DFT results

A Si atom (bonded to 2 O at 1.63 to 1.64 Å and 2 Si at 2.35 to 2.38 Å; 0.5 Å into the Si from the Si/SiO2 interface at the channel's upper face) in a stack of Al-doped HfO2/SiO2 gate stack on Si(001) was studied in HSE (remark: one small model of the interface), where its ground-state intrinsic atomic orbital (IAO) charge on the silicon atom equals 1.07 e.

Within r²SCAN, Sn on P's site in zinc-blende GaP in F-43m is found to have a number of unpaired electrons (q = +1) of 0.0, a number of unpaired electrons (q = 0) of 1, a number of unpaired electrons (q = -1) of 0.0 and a μ_Sn in the PAW sphere at defect charge state q = 0 of 0.20 μB.

Within r2SCAN+rVV10, initially bare amorphous InGaZnO4, after adsorbing 6.9 H per nm² (1.16 nm² cell) (remark: a rebuilt layer, which a real surface needn't reach; one patch of a glass that a learned potential made) is found to have a VBM of the upper half of the slab vs. vacuum of -6.01 eV and an E_CBM − E_vac for the slab's top half of -4.67 eV.

Within HSE, a Fe dopant on a Hf site (FeHf) in monoclinic HfO2 (charge -1, spin 5/2, about C1 symmetry, nucleus: O with 2 Hf at 2.02 to 2.03 Å and 1 Fe at 2.06 Å, 2.06 Å from the atom with the most spin) is found to have a l = 1 component of the spin population in the atom's PAW sphere of 0.100 electrons.

the gas-phase abstraction SnCl2 + SiH3 → SnCl + SiH3Cl was studied in PBE0-D3(BJ)//ωB97X-D3(BJ), where its Δ_rH(298 K) equals -49.6 kJ mol⁻¹.

the reaction Mo(acac)* → Mo(CH3C(O)CHC(CH2)O)* + H* on Mo(111) (acac: acetylacetonate) was studied in rev-vdW-DF2 (remark: this method puts whole depositions too far uphill), where its surface reaction energy ΔE, each adsorbate in its own cell equals -0.58 eV.

Within harmonic transition-state theory on optB88-vdW//rev-vdW-DF2, surface reaction Rh(CH3C(O)CHC(CH2)O)(C2H4)2* = Rh(C2H4)2* + CH3C(O)CHC(CH2)O* at Rh(211) (remark: the same calculation in rev-vdW-DF2 missed its lab check on barriers; a pose with a barely broken bond is lower) is found to have a log10(k_rev/s⁻¹) at 300 °C, per site at unit coverages of 3.0.

Within r2SCAN+rVV10, boron-doped wurtzite Al0.67Sc0.33N (8.33% of cation sites) ((0001) film, equibiaxial strain +3%, one SQS realization, cell contents Al28Sc16B4N48) (remark: not checked against measurements) is found to have a unit-cell dimension a of 3.342 Å and a unit-cell dimension along the c axis of 4.713 Å.

The etch step (*O)2SiF2 + Cl2(g) → (*O)SiClF2 + *OCl (Cl2 breaking the Si-O back bond; once the site has reacted with 1 HF) on amorphous SiO2 with a surface OH density of 4.1 nm⁻² (Si site, starting coordination 2 F (1.57, 1.58 Å) + 2 O (1.61, 1.61 Å), rupture of the 1.61 Å bond, lateral cell area 1.45 nm²) was studied in rev-vdW-DF2//r2SCAN+rVV10 (remark: r2SCAN+rVV10 missed its lab check on barriers; a lower path may exist; one patch of a glass that a learned potential made; one site of one small amorphous model; the surface is metastable, as it has a lower form), where its activation energy from the adsorbed state equals 2.66 eV, its relative TS energy (separated reactants = 0) equals 2.32 eV, its activation energy of the reverse reaction equals 1.41 eV and its overall activation barrier ΔE‡ (largest uphill difference between any state and a subsequent one) equals 2.66 eV.

Within vdW-DF2, HBr on clean NiAl(110) (undissociated, 1.08 molecules/nm²) (remark: the same calculation in r2SCAN+rVV10 missed its lab check; at best metastable, as a reacted form is lower in r2SCAN+rVV10) is found to have an E_ads (negative for stable adsorption) of -0.24 eV.

A Fe interstitial defect (Fe_i) in beta-Si3N4 (μ_tot(q = 0) = 2 μB, μ_tot(q = -1) = 3 μB, q = 0 in a metastable atomic configuration) was studied in DD-r2SCAN + one-dimensional multiphonon theory with HSE06 coupling (remark: a lower electronic state was found; from an extrapolated curve; other routes probably dominate; depends on where the coupling is taken; such values missed their lab check badly, and real capture can be far faster), where its σ_p (direct multiphonon, 300 K, q = -1) equals 1.6e-22 cm².

An ordered monolayer of the amine C10H6F17N (R-NH2 → RNH2*, R = 1H,1H,2H,2H-perfluorodecyl) on bare anatase TiO2(101) slab (2-molecule cell, 3.45 molecules/nm²) was studied in BEEF-vdW on rev-vdW-DF2 geometries (remark: not checked against measurements), where its per-molecule reaction energy ΔE_r (from the uncoated surface and gaseous reactant, ΔE_r < 0 favorable) equals -1.83 eV.